Calculated properties

Compound  Space group  System  Method  Remark  Result
gaseous Ga(NMe2)3  -  name: tris(dimethylamido)gallium  binary-encounter-Bethe (BEB) theory on Hartree-Fock orbitals with an ωB97M-V threshold  not checked against measurements  total electron-impact ionization cross section at 50 eV 24.6 Å²; total electron-impact ionization cross section at 70 eV 26.3 Å²; total electron-impact ionization cross section at 100 eV 25.8 Å²; total electron-impact ionization cross section at 200 eV 20.8 Å²; total electron-impact ionization cross section at 500 eV 12.4 Å²; total electron-impact ionization cross section at 1000 eV 7.65 Å²
InF3(01-12)  -  reaction In* + F* + Zn(C2H5)2(g) → In(C2H5)* + ZnF(C2H5)(g) at a top In atom (originally bonded to 6 F), A = 1.17 nm² per surface cell  r²SCAN+rVV10  not checked against measurements; a state may be metastable  reaction energy of the ligand's uptake 0.21 eV
rutile SnO2  #136  substitutional lanthanum on the tin site (La_{Sn})  r²SCAN with HSE06 band edges + a polaron self-interaction correction  this method missed its lab check on levels  zero phonon line (electron capture at charge 0) 1.90 eV; relaxation energy (electron capture at charge 0) 1.09 eV; mean phonon energy (electron capture at charge 0) 57 meV; lower bound on the Huang Rhys factor (electron capture at charge 0) 19.2; classical barrier to nonradiative capture (electron capture at charge 0) 0.15 eV; emission width at 300 K (electron capture at charge 0) 0.65 eV
Si  #227  30° Shockley partial dislocation with an Ni interstitial, Burgers vector 1/6⟨112⟩, line along ⟨110⟩, glide plane (111), core structure: glide set, with its core atoms paired along the line, one defect per 15.4 Å of line  HSE06 on r²SCAN geometries  the same calculation in r2SCAN missed its lab check  binding energy to the dislocation (positive if they attract, charge 0) 0.61 eV
B2 RuAl  #221  after r2SCAN structural relaxation  LAK + Boltzmann transport with a constant mean free path  not checked against measurements  transverse orbital magnetoresistance Δρ/ρ (averaged over three axes, with field times mean free path at 100 T nm) 0.51 %; transverse orbital magnetoresistance Δρ/ρ (averaged over three axes, with field times mean free path at 1000 T nm) 14 %; longitudinal orbital magnetoresistance Δρ/ρ (averaged over three axes, with field times mean free path at 100 T nm) 0.13 %; longitudinal orbital magnetoresistance Δρ/ρ (averaged over three axes, with field times mean free path at 1000 T nm) 2.4 %
the gas-phase reaction Co(iPr-amd)2 → Co(CH3CH(CH3)NC(CH3)NCHCH3)(iPr-amd) + CH3  -  iPr-amd: N,N'-diisopropylacetamidinate  optB88-vdW//PBE0-D3(BJ)  not checked against measurements; a ground state's spin is unsure  reaction enthalpy at 298 K 229.9 kJ/mol
Si2Cl6 adsorbed on 4H-SiC(0001), with one OH on each top Si atom  -  coverage 1.02 per nm², intact  ωB97M-V//r²SCAN+rVV10  not checked against measurements; an idealized termination  adsorption energy (negative if bound) -0.57 eV
amorphous In-Zn-O with In:Zn = 1:3  -  O atom (bonded to 4 Zn; to 3 Zn without the defect; 3.79 Å from the defect) at interstitial H (charge +1; as a hydroxyl; nearest metals Zn at 2.4 Å, Zn at 2.5 Å, Zn at 2.6 Å, In at 2.7 Å and Zn at 2.8 Å)  r2SCAN  not checked against measurements; a learned potential made the glass; includes a lasting rearrangement of the glass; without the cell's charged background, about 0.2 eV higher per unit of positive charge; with the core hole its sign may differ  initial-state O 1s binding-energy shift (relative to its element's mean in the defect-free film) 0.18 eV; initial-state O 1s binding-energy shift (relative to the same atom without the defect) 0.60 eV
lanthanum–tantalum neutral-atom pair in isolation  -  lowest potential curve found, separated-atom asymptote set to zero  scalar-relativistic PBE0  not checked against measurements; lacks spin-orbit coupling, which matters here  interaction energy (1.1 Å apart) 192.4 eV; interaction energy (1.2 Å apart) 123.8 eV; interaction energy (1.3 Å apart) 79.41 eV; interaction energy (1.4 Å apart) 50.57 eV; interaction energy (1.5 Å apart) 31.14 eV; interaction energy (1.6 Å apart) 18.32 eV
amorphous TiO2 surface with an OH density of 4.1 nm⁻²  -  reaction O-[C3H9Si]* + HfCl4 → O-HfCl3* + [C3H9Si]Cl at a full inhibitor layer of (dimethylamino)trimethylsilane (bound by SiMe3(NMe2) + H* → SiC3H9* + C2H7N; 3.4 per nm²), slab cell with a surface area of 1.46 nm²  rev-vdW-DF2//r²SCAN+rVV10  not checked against measurements; one patch of a glass that a learned potential made; the top may be a constrained point on the way into the layer  transition-state energy (relative to the separated reactants) 0.18 eV
a-HfO2 with 6.7 F/nm²  -  reaction Hf(CH3)* + 3 F* → Hf vacancy + HfF3(CH3)(g) at a top Hf atom (originally bonded to 5 F and 1 O), A = 1.19 nm² per surface cell  r²SCAN+rVV10  not checked against measurements; one patch of a glass that a learned potential made; the surface is metastable, as it has a lower form  desorption energy of the etch product 4.25 eV
4-atom Al cluster on Ru(0001), with a full layer of H in fcc hollows  -  without surface reaction  r²SCAN+rVV10  this method missed its lab check; a larger cell may hold a lower, longer shape; rests on an intact structure that is metastable against reacting with the surface  energy of the heaped or upright form less the flat-lying form 0.33 eV
reaction 11 Al(CH3CH(CH2)CH3)3(g) + 2 Rh(C2H4)2Cp(g) → Rh2Al9(s) + 2 AlCp(g) + 33 CH3C(CH2)CH3(g) + 4 C2H4(g) + 33/2 H2(g)  -  -  RPBE//rev-vdW-DF2  this method missed its lab check, putting depositions too far uphill  electronic reaction energy 11.18 eV; reaction free energy with each gas at 1 bar (200 °C) -23.68 eV; reaction free energy with each gas at 1 bar (300 °C) -29.89 eV; reaction free energy with each gas at 1 bar (400 °C) -36.12 eV
amorphous 1:3:2 indium-gallium-zinc oxide  -  O atom (bonded to 2 Ga and 1 Zn; 2.67 Å from the defect) at an O vacancy holding one H (charge -1; as H on metal; the missing O was bonded to 2 In and 1 Ga; nearest metals In at 1.4 Å, In at 1.8 Å, Ga at 2.3 Å, Zn at 3.4 Å and Zn at 3.4 Å)  r2SCAN  not checked against measurements; a learned potential made the glass; metals trap two of the electrons, and in HSE06 such forms are almost never as stable as charge +1; without the cell's charged background, about 0.2 eV higher per unit of positive charge; with the core hole its sign may differ  initial-state O 1s binding-energy shift (relative to its element's mean in the defect-free film) -0.14 eV; initial-state O 1s binding-energy shift (relative to the same atom without the defect) 0.10 eV
Si-O bond-breaking step in wet etching of Hf silicate by aqueous H3PO4 (cluster model Si(OH)3-OHf(OH)3)  -  3 additional explicit water molecules, 1 M etchant, associative mechanism  PBE0-D3(BJ)/SMD//B3LYP-D4  this method missed its lab check; includes the metal's uptake of water; the metal may hold too few waters; forms with a further bridge, which can be much lower, were left out  Gibbs energy of the reactant complex relative to the separated reactants (25 °C) -52.9 kJ/mol; Gibbs energy of the first transition state relative to the separated reactants (Si-O forms and H transfer, 25 °C) 8.7 kJ/mol; Gibbs energy of the intermediate relative to the separated reactants (adduct, 25 °C) -1.0 kJ/mol; Gibbs energy of the second transition state relative to the separated reactants (Si-O breaks, 25 °C) 16.6 kJ/mol; Gibbs energy of the product complex relative to the separated reactants (25 °C) -38.0 kJ/mol
gas-phase reaction [GaF]2 → 2 GaF  -  -  PBE0-D3(BJ)  -  dissociation enthalpy at 298 K 86.4 kJ/mol; reaction entropy at 298 K and 1 bar 134 J/(mol K)